Within PBEsol, Fe$_{2}$Pd$_{8}$Sb [C2/m] is found to have an electronic density of states near the Fermi level (within about 0.4 eV) of 0.727 states/eV per atom, a spin polarization near the Fermi level of -45.36 % and a largest local magnetic moment (spin contribution) of 3.221 Bohr magnetons.
AuPb$_{3}$ [I$\bar{4}$2m] was studied in r2SCAN, where its electronic density of states near the Fermi level (within about 0.4 eV) equals 0.452 states/eV per atom.
Within PBEsol, Sn substituting for Al (site 2 of 5) in RuPt2Ni2Al5 [P4mm] (4% Sn) is found to have an electronic density of states near the Fermi level (within about 0.4 eV) of 0.377 states/eV per atom.
Within r2SCAN, W substituting for Cr in CrIr5 [Cmmm] (1 in 6) is found to have an electronic density of states near the Fermi level (within about 0.4 eV) of 0.773 states/eV per atom, a spin polarization near the Fermi level of 20.43 %, a total magnetic moment per cell of 6.262 Bohr magnetons and a largest local magnetic moment (spin contribution) of 2.271 Bohr magnetons.
Ti3Si2 [P4/mbm] was studied in LDA, where its electronic density of states near the Fermi level (within about 0.4 eV) equals 0.807 states/eV per atom.
Within LDA, ScNb$_{2}$Rh$_{9}$ [P4/mmm] is found to have an electronic density of states near the Fermi level (within about 0.4 eV) of 0.783 states/eV per atom.
Within LDA, V9Zn2Si16 [P1] (far pair) is found to have an electronic density of states near the Fermi level (within about 0.4 eV) of 0.458 states/eV per atom.
Within r2SCAN, a neutral Se vacancy in a sheet of HfVS2Se2 (36-atom cell) is found to have an electronic density of states near the Fermi level (within about 0.4 eV) of 0.211 states/eV per atom, a spin polarization near the Fermi level of 95.30 %, a total magnetic moment per cell of 8 Bohr magnetons and a largest local magnetic moment (spin contribution) of 1.500 Bohr magnetons.
$\mathrm{P_{i}}^{0}$ in ZrNiSi [Pnma] (cell size N$_{atoms}$ = 24) was studied in MS-PBEl, where its electronic density of states near the Fermi level (within about 0.4 eV) equals 0.470 states/eV per atom.
Within HSE06, $\mathrm{He_{i}}^{0}$ in Cr$_{3}$N [P312] (cell size N$_{atoms}$ = 24) is found to have an electronic density of states near the Fermi level (within about 0.4 eV) of 0.497 states/eV per atom.
Within HSE06, $\mathrm{V_{Al}}^{0}$ (next to 6 Al, 2 Ga and 4 Zn) in Zn$_{2}$Ga$_{2}$Al$_{3}$ [P$\bar{1}$] (cell size N$_{atoms}$ = 28) is found to have an electronic density of states near the Fermi level (within about 0.4 eV) of 0.322 states/eV per atom.
Within vdW-DF3-opt2, $\mathrm{Zn_{Al}}$ (site 1 of 2) in Cu$_{5}$Al [P3m1] (x_Zn = 16.7%) is found to have an electronic density of states near the Fermi level (within about 0.4 eV) of 0.308 states/eV per atom.
Within PBEsol, $\mathrm{Ge_{Si}}$ (site 3 of 3) in Ca$_{4}$Au$_{5}$Si$_{3}$ [Cm] (1 in every 9 substituted) is found to have an electronic density of states near the Fermi level (within about 0.4 eV) of 0.344 states/eV per atom.
$\mathrm{Br_{S}}$ (site 1 of 7) in Nb$_{2}$Mo$_{2}$S$_{7}$Se [P3m1] (1 in every 21 substituted) was studied in r2SCAN+D3(BJ), where its electronic density of states near the Fermi level (within about 0.4 eV) equals 0.331 states/eV per atom.
A neutral Hf vacancy (site 2 of 3) in Hf3ZrC2S2 [P3m1] (32-atom cell) was studied in AM05, where its electronic density of states near the Fermi level (within about 0.4 eV) equals 0.236 states/eV per atom.
Within r2SCAN, MgInBi [Pnma] is found to have an electronic density of states near the Fermi level (within about 0.4 eV) of 0.216 states/eV per atom.
Within r2SCAN-L, $\mathrm{V_{Zr}}^{0}$ (17-fold site) in Zr$_{5}$Pb$_{3}$O [P6$_{3}$/mcm] (cell size N$_{atoms}$ = 36) is found to have an electronic density of states near the Fermi level (within about 0.4 eV) of 0.545 states/eV per atom.
A neutral Si vacancy (next to 5 Nb, 3 Si and 2 Ta) in Ta2Nb4Si5 [C2/c] (44-atom cell) was studied in r2SCAN+SOC, where its electronic density of states near the Fermi level (within about 0.4 eV) equals 0.460 states/eV per atom.
Within r2SCAN, $\mathrm{Zr_{Ta}}$ (next to 4 Mo and 10 Ta) in Ta$_{5}$Mo$_{2}$ [R$\bar{3}$m] (x_Zr = 20%) is found to have an electronic density of states near the Fermi level (within about 0.4 eV) of 0.956 states/eV per atom.
$\mathrm{V_{F}}^{0}$ (site 3 of 3) in K$_{3}$Cu$_{2}$F$_{7}$ [I4/mmm] (cell size N$_{atoms}$ = 24) was studied in PBEsol, where its electronic density of states near the Fermi level (within about 0.4 eV) equals 0.274 states/eV per atom, its spin polarization near the Fermi level equals -41.76 %, its total magnetic moment per cell equals 2.806 Bohr magnetons and its largest local magnetic moment (spin contribution) equals 0.596 Bohr magnetons.
YLuLa$_{6}$O$_{2}$ [Pmma] was studied in HSE12s, where its electronic density of states near the Fermi level (within about 0.4 eV) equals 0.768 states/eV per atom.
$\mathrm{Hg_{Ga}}$ in Li$_{8}$Rh$_{4}$AlGa$_{3}$ [P$\bar{4}$3m] (1 in every 6 substituted) was studied in r2SCAN, where its electronic density of states near the Fermi level (within about 0.4 eV) equals 0.312 states/eV per atom.
Hf$_{2}$GeSb [R3m] was studied in r2SCAN, where its electronic density of states near the Fermi level (within about 0.4 eV) equals 0.467 states/eV per atom.
$\mathrm{Cr_{Nb}}$ (site 3 of 3) in Ta$_{7}$Nb$_{5}$ [Cmmm] (1 in every 10 substituted) was studied in PBEsol, where its electronic density of states near the Fermi level (within about 0.4 eV) equals 1.320 states/eV per atom.